CaCo2Si2 in I4/mmm by r2SCAN -> average DOS within approximately ±0.4 eV of the Fermi level 0.426 states/eV per atom, Γ-point frequency of the computational cell's topmost phonon branch 402.7 1/cm
TaHfVC$_{3}$ in P$\bar{3}$m1, no. 164 by PBEsol -> average DOS within approximately ±0.4 eV of the Fermi level 0.333 states/eV per atom, G$_{Hill}$ 214.2 GPa, VRH Young's modulus 518.4 GPa, c$_{11}$ 570.0 GPa, c$_{12}$ 149.8 GPa, c$_{13}$ 174.7 GPa
In2S3 in C2/m, +2% biaxial strain in the (001) plane by r2SCAN -> unit-cell edge length a 6.703 Å, unit cell dimension b 11.62 Å, c 6.554 Å, volumetric mass density 4.527 g/cm^3, average nearest-neighbor distance 2.584 Å, minimum first-shell coordination distance d$_{min}$ of S 2.575 Å [measured: unstrained In2S3 (β, I41/amd): density = 4.613 g/cm³ (single crystal)]
Ga$_{2}$TeS in P6$_{3}$mc, no. 186, at 2 GPa by rVV10 -> theoretical minimum vertical band gap 0.444 eV